Computed values

Zr3CoNiSi3 (space group Amm2), Fe substituting for Ni, 1 in 6 | DFT-r2SCAN | substitutional energy: 0.99 eV
Sc4Rh2AuCu (space group R-3m), Pd substituting for Cu, 1 in 4 | PET-OMat-S (machine-learned potential) | substitutional energy: -1.21 eV
MoSi2-type Ti2Pd (space group I4/mmm, No. 139), Re_Ti center, 1 out of 18 | r2SCAN+SOC | substitutional energy: 1.01 eV
ordered AlP0.75As0.25 (space group P3m1, No. 156), Sb_As center, 1 out of 4 | DFT-HSE06 (remark: doubtful: it includes the strain energy of another functional's geometry) | substitutional energy: 1.26 eV
LiNbO3-type ZnGeO3, Cd_Zn center, 1 out of 8 | r2SCAN+D3(BJ)-ATM | substitutional energy: 1.12 eV
A15 Ta3Au (space group Pm-3n, No. 223), Zn_Au center, 1 out of 8 | PET-OMAD-S (machine-learned potential) | substitutional energy: 0.47 eV
Ba4LaRu3O12 (space group C2/m, No. 12), Fe_Ru center (site 1 of 2), 1 out of 6 | r2SCAN+rVV10 (remark: doubtful: it includes the strain energy of another functional's geometry) | substitutional energy: -1.20 eV
BeZn3O4 (space group Pmn21), In substituting for Zn (site 1 of 2), 1 in 12 | DFT-r2SCAN | substitutional energy: 1.54 eV
Sr2PtPd3 (space group R-3m, No. 166), Zn_Pt center, 1 out of 4 | DFT-PBEsol | substitutional energy: 0.43 eV
L12 FePt3 (space group Pm-3m), Rh substituting for Fe, 1 in 8 | DFT-r2SCAN (remark: not the ground state; doubtful) | substitutional energy: 1.06 eV
Hf3NbAl8 (space group Cm, No. 8), Ga_Al center (site 2 of 4), 1 out of 24 | DFT-HSE06 | substitutional energy: 0.03 eV
LaNi2O4 (space group C2/c), K substituting for La, 1 in 4 | DFT-HSE06 (remark: doubtful: it includes the strain energy of another functional's geometry) | substitutional energy: 6.50 eV
ZrCu2Sn (space group P6_3/mmc, No. 194), Ta_Zr center, 1 out of 8 | DFT-HSE06 | substitutional energy: 2.53 eV
Ga3AlAs4 (space group P3m1), Te substituting for As (site 6 of 8), 1 in 24 | DFT-r2SCAN (remark: doubtful) | substitutional energy: 1.20 eV
Ca2Pd6Sb3 (space group P31m, No. 157), In_Sb center, 1 out of 9 | r2SCAN+SOC (remark: doubtful: it includes the strain energy of another functional's geometry) | substitutional energy: 0.70 eV
In4Ga4As7Sb (space group Pm, No. 6), Mg_In center (site 4 of 4), 1 out of 8 | PET-OMat-S (machine-learned potential) | substitutional energy: -0.24 eV